compound  system  method  remark  ¹¹⁵In hyperfine tensor average (Axx + Ayy + Azz)/3 [MHz]  ¹¹⁵In hyperfine interaction along the principal axis of weakest coupling [MHz]  middle eigenvalue of the In-115 hyperfine matrix (ordered by magnitude) [MHz]  ¹¹⁵In hyperfine coupling tensor principal component (largest in magnitude) [MHz]
amorphous InGaZnO4 of low density (5.24 g/cm³)  In atom (neighbours O at 2.01, 2.03, 2.05 and 2.12 Å; nearest metal In at 3.07 Å; 2.57 Å from the defect) at an O vacancy with one H 3.9 Å away (charge 0; as H on metal; the missing O was bonded to 1 In, 2 Ga and 1 Zn; the metals nearest to the vacant site are In at 2.0 Å, Zn at 2.3 Å, Zn at 2.4 Å, In at 2.6 Å and Zn at 3.5 Å)  DFT (r2SCAN)  not checked against measurements; a learned potential made the glass; it may ionize in a larger cell; this method's Ga and In couplings were 30 to 70% too small in two measured radicals; the isotropic part lacks core polarization; this form is never the stable one in HSE06  434  428  429  444